Relaxed structures from a DFT study of these cases:
- Si on N's site with added H near the interface of Si3N4 on the polar faces of GaN
- Si on N's site near the interface of Si3N4 on the polar faces of GaN

They can include metastable forms and reference structures, such as a clean host or a free molecule. Learned potentials proposed many of the starting structures, and made any amorphous part.

A periodic cell (Ga75H22N145Si51, charge +4), relaxed in r2SCAN:
293
Lattice="11.4786 0 0 -0.4415 11.4701 0 -0.2932 -0.2245 23.9293" pbc="T T T"
H 7.196 10.28 0.012
N 10.152 1.219 0.419
N 0.022 6.615 0.541
N 9.18 4.392 0.678
N 1.678 0.419 0.836
N 6.981 1.956 0.786
N 3.83 2.702 0.834
N 0.752 3.553 0.83
N 6.123 4.971 0.762
N 2.158 8.84 0.817
N 10.527 9.618 0.765
N 4.294 11.081 0.773
N 3.045 5.761 0.87
N 8.291 7.338 0.916
N 5.252 8.065 0.881
N 7.4 10.387 0.996
Ga 8.728 2.486 1.214
Ga 0.392 1.665 1.327
Ga 1.773 7.016 1.345
Ga 10.12 7.821 1.314
Ga 0.832 10.166 1.348
Ga 9.216 10.958 1.268
Ga 6.516 0.264 1.422
Ga 3.366 0.889 1.433
Ga 5.68 3.161 1.387
Ga 2.572 4.067 1.449
Ga 10.943 4.861 1.405
Ga 7.837 5.543 1.444
Ga 4.743 6.249 1.394
Ga 6.985 8.596 1.535
Ga 3.907 9.326 1.467
N 8.782 2.489 3.246
N 0.344 1.726 3.316
N 10.957 4.817 3.336
N 1.677 7.072 3.349
N 10.089 7.823 3.295
N 0.802 10.105 3.344
N 9.202 10.921 3.27
N 6.515 0.183 3.383
N 3.462 0.931 3.393
N 5.641 3.243 3.357
N 2.56 3.983 3.4
N 7.864 5.531 3.375
N 4.802 6.301 3.376
N 3.897 9.349 3.396
N 6.987 8.59 3.453
Ga 1.67 0.437 3.934
Ga 10.078 1.226 3.935
Ga 7 1.98 3.919
Ga 9.198 4.243 3.945
Ga 3.014 5.786 3.946
Ga 10.512 9.626 3.897
Ga 7.433 10.412 3.949
Ga 3.89 2.715 4
Ga 0.794 3.49 3.962
Ga 6.085 5.009 3.987
Ga -0.065 6.586 3.981
Ga 8.335 7.315 3.975
Ga 5.209 8.066 4.027
Ga 2.114 8.845 3.978
Ga 4.33 11.141 4.024
N 1.674 0.436 5.938
N 10.083 1.21 5.921
N 6.996 1.965 5.91
N 0.799 3.489 5.936
N 9.203 4.247 5.914
N 6.098 5.009 5.944
N 3.006 5.785 5.933
N 10.505 9.621 5.898
N 7.427 10.395 5.92
N 3.888 2.718 5.968
N -0.085 6.569 5.979
N 8.325 7.323 5.962
N 5.204 8.078 5.981
N 2.116 8.857 5.951
N 4.329 11.139 5.987
Ga 8.746 2.465 6.542
Ga 10.963 4.752 6.537
Ga 7.867 5.51 6.507
Ga 1.714 7.07 6.545
Ga 10.079 7.858 6.519
Ga 6.974 8.616 6.516
Ga 0.795 10.132 6.508
Ga 9.18 10.908 6.48
Ga 6.542 0.194 6.556
Ga 3.434 0.942 6.584
Ga 0.368 1.712 6.568
Ga 5.661 3.216 6.553
Ga 2.567 4.002 6.56
Ga 4.771 6.275 6.556
Ga 3.877 9.359 6.579
N 6.555 0.16 8.541
N 8.762 2.437 8.517
N 5.66 3.198 8.521
N 2.569 3.999 8.538
N 10.977 4.748 8.511
N 7.882 5.513 8.463
N 4.785 6.265 8.522
N 1.717 7.087 8.518
N 6.975 8.617 8.485
N 3.838 9.345 8.545
N 9.258 10.804 8.477
N 3.413 0.913 8.565
N 0.381 1.691 8.568
N 0.634 10.068 8.551
Si 10.451 9.607 8.916
Ga 9.197 4.242 9.104
Ga 6.104 4.973 9.126
Ga 0.043 6.464 9.106
Ga 8.201 7.287 9.057
Ga 5.189 8.061 9.098
Ga 1.671 0.404 9.238
Ga 10.097 1.191 9.156
Ga 6.987 1.947 9.169
Ga 3.887 2.719 9.177
Ga 0.849 3.465 9.215
Ga 3.03 5.766 9.177
Ga 2.088 8.855 9.213
Ga 7.431 10.373 9.167
Ga 4.321 11.122 9.159
N 10.321 9.496 10.678
H -0.225 9.795 10.945
N 9.212 4.296 11.032
N -0.034 6.58 11.007
N 8.322 7.314 10.957
N 5.266 8.02 11.037
N 10.089 1.187 11.105
N 7.003 1.943 11.142
N 3.906 2.763 11.138
N 6.143 4.962 11.083
N 3.009 5.803 11.127
N 4.301 11.082 11.108
N 1.725 0.405 11.23
N 0.847 3.491 11.218
N 2.144 8.86 11.204
N 7.451 10.384 11.154
Ga 10.974 4.799 11.631
Ga 10.063 7.762 11.55
Ga 6.494 0.161 11.748
Ga 8.78 2.516 11.696
Ga 7.867 5.56 11.682
Ga 4.811 6.232 11.692
Ga 7.005 8.574 11.663
Ga 4.004 9.261 11.726
Ga 3.538 1.003 11.826
Ga 5.677 3.203 11.762
Ga 1.704 7.05 11.808
Ga 9.193 10.941 11.793
Ga 0.359 1.691 11.85
Ga 2.617 4.045 11.92
Ga 1.37 10.271 12.252
H 3.571 1.071 13.408
H 0.235 1.501 13.383
N 8.932 2.97 13.534
N 7.011 8.286 13.547
N 6.052 0.094 13.577
N 10.829 5.217 13.557
N 8.177 5.826 13.581
N 5.051 6.103 13.581
N 10.068 7.906 13.557
N 1.435 7.159 13.726
N 4.114 8.666 13.732
Ga 10.532 9.832 13.737
N 5.557 3.161 13.84
N 2.954 4.305 13.785
H 0.02 4.549 14.002
N 8.914 0.092 14.06
H 6.534 3.394 14.061
Si 9.183 4.58 14.068
Si 8.394 7.441 14.135
H 4.311 9.603 14.122
N 1.729 9.808 14.087
Si 5.539 7.6 14.189
Si -0.146 6.796 14.274
H 0.464 2.666 14.423
Si 4.562 4.667 14.354
Si 2.497 8.262 14.532
Si 5.557 1.412 14.637
H 9.126 11.14 14.723
Si 6.871 11.268 14.687
Si 8.772 1.797 14.768
N 0.566 3.407 15.12
Si 2.193 3.918 15.26
N 7.188 1.476 15.351
Si 1.123 10.635 15.39
N 1.558 0.829 15.531
N 10.802 10.554 15.592
N 9.224 4.31 15.725
N 3.408 2.758 15.829
N 8.519 7.936 15.805
N 4.634 0.455 15.937
N 10.119 1.826 15.883
N 5.746 7.648 15.892
N 6.557 10.194 15.931
N -0.379 6.794 15.989
N 4.714 4.86 16.079
Si 10.645 3.452 16.169
N 2.858 8.005 16.193
Si -0.081 0.801 16.257
Si 3.055 1.224 16.333
H 9.024 5.061 16.376
N 1.955 5.267 16.376
Si 7.06 8.622 16.442
Si 9.81 7.572 16.899
Si 4.44 7.904 16.924
Si 4.562 3.375 17.002
N 1.366 10.024 16.974
Si 5.264 10.868 16.968
H 6.437 2.088 17.092
Si 3.445 5.412 17.203
Si 0.511 5.74 17.166
Si -0.307 10.153 17.322
N 11.089 4.207 17.601
N 4.28 9.548 17.552
N 5.694 2.372 17.737
Si 2.573 9.118 17.684
H 6.819 6.024 17.82
N -0.163 0.273 17.927
N 2.564 1.394 17.939
N 10.313 8.899 17.92
N 9.397 6.414 18.061
N 4.086 6.695 18.113
N 7.11 8.766 18.143
N 6.854 0.125 18.181
N 3.489 4.019 18.187
H 2.098 0.623 18.393
H 8.745 2.127 18.638
N 0.611 6.749 18.578
Si 7.925 5.969 18.789
Si 7.374 10.361 18.887
Si 2.679 2.758 18.957
N 9.667 2.189 19.063
Si 10.069 3.873 19.054
Si 5.906 1.278 19.174
N 8.365 4.407 19.33
Si 10.363 0.671 19.402
Si 10.57 6.497 19.364
N 2.126 8.82 19.367
N 8.991 10.661 19.475
Si 10.107 9.283 19.648
Si 6.512 8.115 19.724
Si 4.292 6.261 19.848
N 4.973 -0.082 19.942
N 1.305 3.027 19.971
Si 1.607 7.247 19.968
N 3.839 2.289 20.102
N 10.939 4.968 20.064
N 5.436 4.886 20.166
N 7.506 6.845 20.234
N 2.571 5.845 20.274
N 9.896 7.755 20.298
N 4.905 7.913 20.276
N 6.647 9.744 20.313
N 6.416 2.46 20.385
Si 7.125 4.027 20.442
N 2.145 0.31 20.492
Si 1.132 4.645 20.626
N -0.024 9.884 20.571
Si 1.725 10.055 20.602
Si 3.778 0.731 20.792
Si 4.909 3.355 20.769
Si 4.785 9.722 20.811
N 10.991 0.928 21.102
Si 1.132 1.588 21.05
H -0.386 10.702 21.082
Si 8.697 7.358 21.468
H 0.155 8.219 21.518
N 0.698 7.357 21.561
N 3.139 9.866 21.683
Si 7.265 10.087 21.916
N 8.362 0.279 22.115
N 7.362 4.301 22.174
N 0.772 4.82 22.325
N 8.216 8.739 22.309
H 7.552 0.832 22.422
N 4.51 3.632 22.416
N 9.548 6.016 22.355
N 5.534 10.14 22.402
N 4.077 0.933 22.465
Si 9.796 1.251 22.477
N 1.67 2.285 22.535
N 10.117 3.022 22.503
H 5.489 6.119 22.564
Si -0.168 6.224 22.65
Si 8.967 4.386 22.83
Si 5.782 4.721 22.94
Si 3.423 2.396 23.043
Si 0.374 3.339 23.036
Si 4.052 10.821 22.955
H 1.927 8.608 23.724
H 10.16 9.372 23.672
H 7.938 7.26 23.833
H 4.997 7.891 23.789

A periodic cell (Ga75H22N145Si51, charge +4), relaxed in r2SCAN:
293
Lattice="11.4786 0 0 -0.4415 11.4701 0 -0.2932 -0.2245 23.9293" pbc="T T T"
H 7.199 10.261 0.004
N 10.162 1.22 0.41
N 0.033 6.611 0.526
N 9.187 4.391 0.676
N 6.997 1.953 0.789
N 3.844 2.704 0.824
N 0.762 3.559 0.823
N 6.136 4.967 0.757
N 3.072 5.749 0.849
N 2.171 8.841 0.849
N 10.55 9.618 0.797
N 4.313 11.083 0.76
N 8.298 7.331 0.906
N 5.28 8.056 0.868
N 1.687 0.414 0.964
N 7.41 10.381 0.986
Ga 8.739 2.489 1.218
Ga 9.217 10.967 1.247
Ga 0.381 1.689 1.319
Ga 1.79 6.989 1.31
Ga 10.127 7.8 1.285
Ga 6.538 0.261 1.421
Ga 3.416 0.898 1.419
Ga 5.697 3.161 1.384
Ga 2.587 4.062 1.443
Ga 10.949 4.858 1.4
Ga 7.846 5.537 1.444
Ga 4.764 6.243 1.389
Ga 3.951 9.325 1.438
Ga 0.846 10.152 1.39
Ga 7.008 8.594 1.54
N 9.206 10.932 3.249
N 0.333 1.757 3.305
N 8.802 2.482 3.254
N 10.97 4.815 3.33
N 1.7 7.029 3.311
N 10.102 7.794 3.265
N 6.546 0.178 3.386
N 3.525 0.941 3.375
N 5.67 3.243 3.355
N 2.58 3.969 3.394
N 7.883 5.523 3.375
N 4.827 6.297 3.372
N 3.962 9.346 3.366
N 7.027 8.59 3.457
N 0.824 10.092 3.502
Ga 1.716 0.539 3.829
Ga 10.434 9.59 3.84
Ga 7.022 1.977 3.933
Ga 3.047 5.762 3.949
Ga 2.229 8.752 3.901
Ga 10.09 1.22 3.959
Ga 3.929 2.723 4.01
Ga 0.809 3.507 3.974
Ga 9.216 4.236 3.956
Ga 6.111 5.004 3.997
Ga -0.045 6.575 3.973
Ga 8.355 7.295 3.988
Ga 5.258 8.053 4.033
Ga 7.453 10.413 3.978
Ga 4.368 11.139 4.03
Ga 0.836 10.117 5.747
N 1.714 0.473 5.88
N 10.113 1.181 5.945
N 7.025 1.957 5.92
N 0.824 3.482 5.939
N 9.228 4.234 5.921
N 6.127 5.004 5.949
N 3.038 5.776 5.928
N 2.19 8.812 5.89
N 10.496 9.584 5.867
N 3.919 2.713 5.969
N -0.049 6.554 5.955
N 8.361 7.312 5.968
N 5.246 8.075 5.98
N 7.48 10.391 5.951
N 4.365 11.134 5.985
Ga 7.894 5.502 6.529
Ga 1.738 7.053 6.546
Ga 10.121 7.826 6.544
Ga 7.016 8.61 6.546
Ga 6.583 0.186 6.585
Ga 3.469 0.934 6.59
Ga 0.393 1.704 6.585
Ga 8.776 2.452 6.566
Ga 5.691 3.212 6.571
Ga 2.596 3.993 6.571
Ga 10.987 4.744 6.553
Ga 4.801 6.273 6.569
Ga 3.92 9.356 6.583
Ga 9.239 10.88 6.557
H 0.812 10.252 7.771
N 8.794 2.428 8.532
N 5.693 3.201 8.531
N 2.596 3.994 8.538
N 10.995 4.768 8.514
N 7.906 5.517 8.477
N 4.807 6.272 8.526
N 1.726 7.079 8.499
N 7.028 8.617 8.505
N 3.891 9.345 8.533
N 6.601 0.15 8.561
N 3.46 0.923 8.56
N 0.408 1.705 8.575
N 9.35 10.775 8.575
N 0.732 10.114 8.771
Ga 9.22 4.242 9.12
Ga 6.128 4.981 9.143
Ga 0.002 6.532 9.097
Ga 8.266 7.289 9.087
Ga 5.238 8.062 9.124
Ga 10.131 1.203 9.22
Ga 7.015 1.946 9.194
Ga 3.923 2.727 9.2
Ga 0.862 3.498 9.225
Ga 3.044 5.763 9.178
Ga 2.19 8.794 9.241
Si 10.551 9.676 9.209
Ga 7.482 10.369 9.227
Ga 4.355 11.121 9.183
Ga 1.743 0.521 9.324
N 10.606 9.564 10.921
N 9.214 4.295 11.043
N -0.031 6.575 11.007
N 8.359 7.342 10.983
N 6.154 4.973 11.091
N 3.027 5.785 11.118
N 5.269 8.046 11.056
N 4.311 11.084 11.121
N 10.097 1.19 11.153
N 7.01 1.947 11.155
N 3.908 2.735 11.153
N 0.851 3.503 11.217
N 2.18 8.806 11.178
N 7.502 10.397 11.195
N 1.731 0.43 11.264
Ga 10.973 4.809 11.633
Ga 10.111 7.81 11.582
Ga 8.782 2.515 11.727
Ga 7.882 5.577 11.69
Ga 4.819 6.248 11.693
Ga 7.016 8.592 11.683
Ga 6.513 0.158 11.766
Ga 5.677 3.206 11.772
Ga 1.71 7.015 11.803
Ga 3.97 9.282 11.762
Ga 3.524 0.959 11.879
Ga 0.364 1.713 11.88
Ga 2.627 4.033 11.918
Ga 0.952 10.108 11.868
Ga 9.256 10.937 11.938
H 0.235 1.546 13.411
H 3.662 1.13 13.462
N 6.033 0.102 13.582
N 8.885 2.991 13.561
N 10.801 5.205 13.561
N 8.146 5.834 13.592
N 5.013 6.131 13.585
N 10.058 7.882 13.587
N 6.985 8.296 13.562
N 1.423 7.101 13.715
N 4.048 8.711 13.74
N 5.536 3.186 13.827
N 2.938 4.301 13.785
Ga 10.489 9.793 13.822
H -0.013 4.532 14.004
N 1.461 9.747 13.985
N 8.86 0.169 14.094
H 6.51 3.404 14.07
Si 9.153 4.594 14.08
Si 8.37 7.445 14.143
H 4.249 9.642 14.143
Si 5.494 7.632 14.189
Si 4.543 4.682 14.347
Si -0.161 6.776 14.275
H 0.435 2.674 14.437
Si 2.397 8.294 14.497
Si 5.482 1.419 14.615
H 9.106 11.205 14.705
Si 6.836 11.309 14.712
Si 8.709 1.834 14.807
N 0.543 3.414 15.136
Si 2.174 3.919 15.258
Si 1.05 10.642 15.332
N 7.11 1.513 15.373
N 1.514 0.838 15.523
N 10.733 10.59 15.63
N 9.203 4.337 15.74
N 3.386 2.749 15.828
N 8.498 7.946 15.813
N 4.585 0.439 15.932
N 10.073 1.855 15.918
N 5.711 7.665 15.891
N 6.528 10.207 15.934
N -0.392 6.796 15.994
N 4.697 4.854 16.076
Si 10.619 3.471 16.18
N 2.812 8.04 16.167
Si -0.123 0.822 16.268
Si 3.013 1.213 16.328
H 9.008 5.092 16.388
N 1.942 5.27 16.375
Si 7.033 8.634 16.436
Si 9.798 7.586 16.898
Si 4.394 7.92 16.905
N 1.338 10.053 16.937
Si 4.541 3.367 16.995
Si 5.23 10.872 16.963
H 6.394 2.07 17.07
Si 3.433 5.41 17.195
Si 0.5 5.748 17.164
Si -0.325 10.178 17.325
N 11.075 4.22 17.611
N 4.25 9.555 17.555
N 5.667 2.361 17.734
Si 2.535 9.142 17.653
H 6.802 6.039 17.824
N -0.172 0.296 17.948
N 2.538 1.397 17.94
N 10.311 8.911 17.926
N 9.383 6.431 18.064
N 4.057 6.705 18.097
N 7.097 8.772 18.14
N 6.841 0.126 18.177
N 3.475 4.021 18.186
H 2.047 0.637 18.384
H 8.738 2.141 18.634
N 0.598 6.755 18.578
Si 7.913 5.983 18.788
Si 7.364 10.366 18.879
Si 2.66 2.762 18.952
N 9.647 2.201 19.089
Si 10.058 3.883 19.059
Si 5.904 1.28 19.162
N 8.354 4.42 19.327
N 2.101 8.838 19.35
Si 10.348 0.68 19.406
Si 10.557 6.508 19.361
N 8.978 10.668 19.482
Si 10.099 9.293 19.648
Si 6.501 8.122 19.713
Si 4.276 6.273 19.83
N 4.965 -0.071 19.941
N 1.286 3.034 19.971
Si 1.597 7.26 19.953
N 3.808 2.305 20.116
N 10.925 4.981 20.071
N 5.425 4.899 20.159
N 7.495 6.856 20.237
N 2.559 5.856 20.267
N 9.89 7.764 20.302
N 4.892 7.921 20.264
N 6.639 9.749 20.309
N 6.399 2.469 20.375
Si 7.114 4.033 20.433
N 2.135 0.315 20.494
Si 1.123 4.656 20.613
N -0.035 9.89 20.584
Si 1.714 10.061 20.593
Si 3.767 0.741 20.785
Si 4.895 3.367 20.755
Si 4.777 9.727 20.797
Si 1.125 1.594 21.046
N 10.983 0.933 21.107
H -0.396 10.709 21.092
Si 8.688 7.369 21.464
H 0.147 8.226 21.515
N 0.694 7.366 21.559
N 3.132 9.868 21.678
Si 7.261 10.093 21.907
N 8.357 0.288 22.117
N 7.361 4.3 22.168
N 0.775 4.825 22.318
N 8.213 8.749 22.316
H 7.546 0.841 22.423
N 4.512 3.638 22.41
N 9.541 6.024 22.357
N 5.532 10.141 22.395
N 4.071 0.935 22.462
Si 9.793 1.259 22.462
N 1.664 2.277 22.541
N 10.118 3.03 22.502
H 5.494 6.122 22.565
Si -0.171 6.227 22.63
Si 8.966 4.391 22.822
Si 5.786 4.721 22.932
Si 4.055 10.824 22.938
Si 3.428 2.404 23.029
Si 0.376 3.346 23.026
H 10.233 9.388 23.701
H 7.931 7.252 23.824
H 5.042 7.874 23.777
H 1.909 8.642 23.753

A periodic cell (Ga75H22N145Si51, charge +4), relaxed in r2SCAN:
293
Lattice="11.4786 0 0 -0.4415 11.4701 0 -0.2932 -0.2245 23.9293" pbc="T T T"
H 7.258 10.265 0.014
N 10.168 1.222 0.42
N 0.037 6.618 0.536
N 9.19 4.395 0.675
N 1.702 0.422 0.828
N 7 1.956 0.788
N 3.845 2.704 0.832
N 0.766 3.558 0.826
N 6.139 4.972 0.759
N 2.187 8.84 0.801
N 10.551 9.62 0.761
N 4.312 11.085 0.772
N 3.07 5.763 0.863
N 8.309 7.34 0.919
N 5.281 8.067 0.882
N 7.429 10.389 1.002
Ga 8.746 2.49 1.21
Ga 0.416 1.669 1.314
Ga 1.795 7.016 1.327
Ga 10.14 7.82 1.304
Ga 0.863 10.166 1.329
Ga 9.244 10.962 1.269
Ga 6.54 0.261 1.413
Ga 3.39 0.893 1.429
Ga 5.698 3.161 1.381
Ga 2.59 4.071 1.44
Ga 10.955 4.862 1.397
Ga 7.852 5.545 1.442
Ga 4.766 6.252 1.389
Ga 7.01 8.601 1.542
Ga 3.934 9.326 1.46
N 8.809 2.489 3.245
N 0.379 1.726 3.306
N 10.981 4.81 3.328
N 1.712 7.07 3.333
N 10.12 7.815 3.288
N 0.847 10.102 3.325
N 9.244 10.918 3.277
N 6.556 0.178 3.385
N 3.497 0.93 3.39
N 5.672 3.242 3.354
N 2.589 3.983 3.391
N 7.892 5.532 3.377
N 4.837 6.301 3.373
N 3.936 9.346 3.391
N 7.025 8.596 3.463
Ga 1.703 0.435 3.923
Ga 10.114 1.234 3.919
Ga 7.029 1.979 3.917
Ga 9.225 4.243 3.947
Ga 3.047 5.784 3.935
Ga 10.565 9.614 3.871
Ga 3.921 2.717 3.991
Ga 0.825 3.49 3.954
Ga 6.116 5.007 3.988
Ga -0.027 6.574 3.959
Ga 8.366 7.312 3.972
Ga 5.247 8.064 4.025
Ga 2.154 8.839 3.966
Ga 7.476 10.415 3.957
Ga 4.366 11.139 4.016
N 1.71 0.432 5.928
N 10.127 1.219 5.908
N 7.028 1.96 5.915
N 0.834 3.489 5.926
N 9.232 4.242 5.918
N 6.137 5.006 5.946
N 3.05 5.779 5.92
N 2.173 8.843 5.937
N 10.585 9.588 5.87
N 3.925 2.72 5.957
N -0.038 6.547 5.951
N 8.363 7.323 5.971
N 5.261 8.076 5.983
N 7.508 10.404 5.957
N 4.378 11.136 5.979
Ga 9.306 10.901 6.404
Ga 8.777 2.458 6.546
Ga 10.995 4.743 6.54
Ga 7.9 5.508 6.521
Ga 1.754 7.055 6.532
Ga 10.135 7.832 6.465
Ga 7.024 8.624 6.525
Ga 0.864 10.12 6.505
Ga 6.589 0.19 6.556
Ga 3.475 0.945 6.563
Ga 0.409 1.717 6.562
Ga 5.693 3.216 6.558
Ga 2.602 3.998 6.553
Ga 4.808 6.271 6.552
Ga 3.929 9.354 6.566
N 3.438 0.941 8.536
N 8.776 2.42 8.52
N 5.684 3.206 8.526
N 2.587 3.985 8.526
N 10.993 4.762 8.506
N 7.906 5.529 8.476
N 4.803 6.254 8.517
N 1.736 7.059 8.492
N 7.028 8.633 8.513
N 3.915 9.342 8.526
N 0.807 10.075 8.534
H 8.711 10.156 8.455
N 9.549 10.742 8.456
N 6.53 0.186 8.552
N 0.381 1.695 8.553
Ga 9.221 4.242 9.11
Ga 6.129 4.978 9.14
Ga 0.009 6.526 9.087
Ga 8.278 7.294 9.097
Ga 5.203 8.023 9.118
Si 10.741 9.593 9.135
Ga 1.709 0.45 9.216
Ga 10.114 1.206 9.199
Ga 7 1.967 9.2
Ga 3.909 2.727 9.192
Ga 0.857 3.48 9.21
Ga 3.035 5.747 9.17
Ga 2.188 8.8 9.183
Ga 4.271 11.137 9.175
Ga 7.047 10.316 9.413
N 10.653 9.548 10.862
N 9.211 4.282 11.035
N -0.03 6.559 11
N 8.363 7.342 10.99
N 10.077 1.168 11.125
N 3.902 2.726 11.146
N 6.153 4.969 11.092
N 3.026 5.77 11.113
N 5.27 8.035 11.051
N 2.189 8.79 11.141
N 4.305 11.079 11.115
N 1.712 0.401 11.175
N 7 1.946 11.161
N 0.846 3.485 11.205
N 7.455 10.388 11.253
Ga 10.974 4.795 11.626
Ga 10.126 7.809 11.568
Ga 8.78 2.504 11.726
Ga 7.885 5.566 11.688
Ga 4.811 6.234 11.694
Ga 7.009 8.549 11.719
Ga 6.469 0.195 11.823
Ga 0.368 1.682 11.833
Ga 5.661 3.204 11.775
Ga 1.711 7.007 11.787
Ga 3.961 9.271 11.75
Ga 0.961 10.092 11.809
Ga 3.478 0.948 11.853
Ga 2.619 4.02 11.915
Ga 9.279 10.912 11.909
H 3.522 1.072 13.424
H 0.255 1.502 13.367
N 5.993 0.128 13.621
N 8.885 2.983 13.555
N 10.8 5.197 13.554
N 8.144 5.827 13.59
N 5.005 6.13 13.585
N 10.054 7.877 13.578
N 6.976 8.285 13.58
N 1.419 7.096 13.702
N 4.038 8.712 13.732
N 5.528 3.188 13.834
N 2.934 4.296 13.781
Ga 10.477 9.785 13.813
H -0.014 4.525 14
N 1.428 9.74 13.965
N 8.836 0.172 14.096
H 6.504 3.409 14.066
Si 9.154 4.587 14.076
Si 8.369 7.436 14.149
H 4.237 9.645 14.134
Si 5.48 7.629 14.199
Si -0.164 6.77 14.268
H 0.436 2.66 14.435
Si 4.534 4.683 14.351
Si 2.383 8.293 14.489
Si 5.488 1.448 14.671
H 9.084 11.195 14.694
Si 6.821 11.32 14.731
Si 8.71 1.834 14.811
N 0.541 3.406 15.127
Si 2.171 3.913 15.255
Si 1.038 10.64 15.319
N 7.114 1.527 15.395
N 1.51 0.834 15.523
N 10.723 10.589 15.617
N 9.201 4.33 15.735
N 3.389 2.742 15.825
N 8.491 7.942 15.814
N 10.073 1.852 15.915
N 5.701 7.665 15.896
N 6.516 10.207 15.94
N 4.583 0.446 15.957
N -0.398 6.792 15.987
N 4.687 4.854 16.077
Si 10.619 3.467 16.178
N 2.803 8.041 16.157
Si -0.127 0.818 16.268
Si 3.004 1.211 16.337
H 9.002 5.082 16.384
N 1.934 5.267 16.368
Si 7.026 8.633 16.441
Si 9.794 7.581 16.899
Si 4.381 7.919 16.907
N 1.327 10.046 16.923
Si 4.535 3.37 17.002
Si 5.221 10.869 16.98
H 6.403 2.09 17.093
Si 3.42 5.41 17.196
Si 0.494 5.746 17.162
Si -0.334 10.174 17.317
N 11.073 4.218 17.608
N 4.236 9.551 17.556
N 5.664 2.372 17.745
Si 2.522 9.141 17.653
H 6.798 6.037 17.824
N -0.179 0.289 17.944
N 2.519 1.403 17.942
N 10.303 8.909 17.922
N 9.379 6.426 18.062
N 4.042 6.706 18.097
N 7.09 8.773 18.142
N 6.832 0.127 18.183
N 3.462 4.021 18.184
H 2.027 0.645 18.389
H 8.733 2.138 18.643
N 0.593 6.755 18.573
Si 7.908 5.98 18.79
Si 7.358 10.367 18.885
Si 2.653 2.763 18.959
N 9.647 2.198 19.085
Si 10.054 3.881 19.059
Si 5.893 1.282 19.173
N 8.349 4.417 19.326
N 2.089 8.84 19.348
Si 10.346 0.679 19.41
Si 10.553 6.507 19.362
N 8.973 10.668 19.481
Si 10.094 9.293 19.648
Si 6.495 8.121 19.718
Si 4.269 6.272 19.833
N 4.957 -0.073 19.942
N 1.281 3.036 19.974
Si 1.59 7.261 19.954
N 3.811 2.302 20.111
N 10.921 4.98 20.069
N 5.418 4.897 20.157
N 7.491 6.854 20.237
N 2.553 5.857 20.267
N 9.883 7.764 20.298
N 4.886 7.919 20.264
N 6.632 9.748 20.312
N 6.398 2.468 20.383
Si 7.112 4.032 20.437
N 2.13 0.317 20.496
Si 1.117 4.657 20.62
N -0.042 9.891 20.581
Si 1.707 10.063 20.597
Si 3.763 0.739 20.791
Si 4.892 3.366 20.762
Si 4.77 9.728 20.804
N 10.981 0.933 21.109
Si 1.121 1.596 21.052
H -0.404 10.707 21.095
Si 8.684 7.367 21.467
H 0.143 8.229 21.515
N 0.688 7.368 21.556
N 3.126 9.869 21.678
Si 7.252 10.093 21.912
N 8.355 0.285 22.124
N 7.361 4.304 22.169
N 0.768 4.83 22.322
N 8.204 8.747 22.314
H 7.547 0.839 22.433
N 4.511 3.638 22.415
N 9.542 6.027 22.359
N 5.523 10.14 22.398
N 4.071 0.935 22.465
Si 9.794 1.256 22.475
N 1.67 2.293 22.534
N 10.118 3.029 22.505
H 5.49 6.123 22.565
Si -0.172 6.234 22.642
Si 8.968 4.393 22.823
Si 5.785 4.724 22.936
Si 4.047 10.824 22.95
Si 3.426 2.402 23.038
Si 0.377 3.348 23.032
H 1.962 8.608 23.708
H 10.178 9.376 23.668
H 7.951 7.263 23.837
H 5.034 7.896 23.791
